DFT results

Compound & Symmetry & Theory & Remark & Calculated band gap [eV] & experimental value \\
\hline
MgIn6Cl8 & R-3 & HSE06 & - & 3.10 & - \\
ZrCoSi & Pnma & r2SCAN & - & 0.00 & - \\
La$_{4}$Ti$_{5}$Si$_{4}$O$_{22}$ & C2/m & HSE06 & - & 1.06 & - \\
PbSn$_{3}$Se$_{4}$ & Cmmm & HSE06 & - & 0.00 & - \\
BaSbSe$_{2}$F & P4/nmm & r2SCAN+rVV10 & - & 0.16 & - \\
TeSe & P2$_{1}$2$_{1}$2$_{1}$ & HSE06 & - & 1.27 & Se0.5Te0.5 (alloy, P3121): optical gap 0.75 eV (approximate, nominal composition, optical absorption) \\
Sr$_{5}$Sb$_{3}$F & I4/mcm & HSE06 & - & 1.18 & - \\
NaVCl$_{4}$ & C2/c & HSE06 & - & 2.61 & - \\
CaCrTeO$_{6}$ & P$\bar{3}$1c & HSE06 & - & 2.82 & - \\
MnInAlS$_{4}$ & I$\bar{4}$ & GW (G₀W₀@r2SCAN) & - & 3.54 & - \\
MgZrTi & Cmcm & r2SCAN & - & 0.00 & - \\
MoO$_{3}$ & P6$_{3}$ & HSE06 & - & 3.57 & MoO3 (α, orthorhombic, Pnma): optical gap 3.1 eV (powder, 298 K, approximate, UV-Vis diffuse reflectance) \\
RbCuI$_{2}$Br$_{6}$ & P$\bar{1}$ & HSE06 & - & 0.79 & - \\
CsBaHgF$_{6}$ & Imma & HSE06 & - & 2.26 & - \\
Sr2La2CuMnO8 & C2/m & r2SCAN+U & - & 0.35 & - \\
C$_{8}$H$_{13}$F$_{2}$N$_{3}$O$_{3}$S & P2$_{1}$ & HSE06 & - & 4.12 & - \\
Ba$_{3}$Fe$_{2}$RhO$_{9}$ & P6$_{3}$mc & HSE06 & - & 1.01 & - \\
IrTeSe$_{2}$ & P1 & r2SCAN & - & 0.00 & - \\
Ca2AlO3F & P4/nmm & HSE06 & - & 5.43 & - \\
CsPmMgTe$_{3}$ & P2$_{1}$/m & HSE06 & 4f levels left out & 2.30 & - \\
Ca$_{2}$MnNpO$_{6}$ & R$\bar{3}$ & HSE06 & - & 2.03 & - \\
Cr$_{2}$Se$_{9}$ & C2/c & HSE06 & - & 1.17 & - \\
Ca$_{2}$Sn$_{3}$O$_{8}$ & P6$_{3}$mc & HSE06 & - & 3.92 & - \\
BiCrO$_{3}$ & R$\bar{3}$c & HSE06 & - & 2.65 & BiCrO3 (C2/c): band gap 2.7 eV (approximate value) \\